Simulation summary

[r2SCAN+rVV10] amorphous InGaZnO4 with 6.9 OH per nm², surface Ga atom (bonded to 4 O, and to O of the adsorbate; 2.4 Å below the adsorbate-free surface's top heavy atom) beside reacted hexafluoroacetylacetone (enol) (split into C5HF6O2 (on Ga) and H (on O)), coverage 0.86 per nm² (remark: one small patch, and a learned potential made the glass; the surface is metastable, as it has a lower form; other products may be lower): shortest bond length Ga-O = 1.87 Å, longest bond length Ga-O = 1.92 Å, bond length Ga-O (to the adsorbate) = 2.26 Å
[r2SCAN+rVV10] bare (010)-oriented β-Ga2O3 surface, surface Ga atom (bonded to 4 O; 0.7 Å below the adsorbate-free surface's top heavy atom) beside reacted EtSH (split into C2H5S (on Ga) and H (on O)), surface coverage 0.73 nm⁻² (remark: the surface is metastable, as it has a lower form; other products may be lower): shortest bond length Ga-O = 1.80 Å, longest bond length Ga-O = 2.12 Å
[r2SCAN+rVV10] gaseous tris(acetylacetonato)gallium (Ga(acac)3), Ga atom (bonded to 6 O), free molecule: shortest bond length Ga-O = 1.95 Å, longest bond length Ga-O = 1.96 Å